DFT results

Formula & Symmetry & System & Method & Computed smallest direct gap [eV] \\
\hline
Ga7As6P & I-4m2, No. 119 & - & DFT (LDA) & 0.410 \\
yttrium oxyselenide & P-3m1, No. 164 & ε_[11-20] = -3%, uniaxial & ωB97X & 7.723 \\